Simulation summary

Task: estimate the LAK ΔSCF on r2SCAN geometries result for an O atom (neighbours Ga at 1.85 Å (which has 4 O), Zn at 2.04 Å (5 O), In at 2.10 Å (6 O); 3.09 Å from the defect) at an O vacancy holding one H (charge -1; as H on metal; the missing O was bonded to 2 In, 1 Ga and 1 Zn; nearest metals Zn at 1.6 Å, In at 2.0 Å, In at 2.7 Å, Ga at 3.3 Å and Zn at 3.4 Å) in InGaZnO4 in a low-density amorphous state at 5.53 g/cm³ (remark: not checked against measurements; a learned potential made the glass; metals trap two of the electrons, and in HSE06 such forms are almost never as stable as charge +1; includes a lasting rearrangement of the glass; without the cell's charged background, about 0.2 eV higher per unit of positive charge).
Answer: O 1s XPS binding energy shift vs. the mean over O atoms in the defect-free film -1.05 eV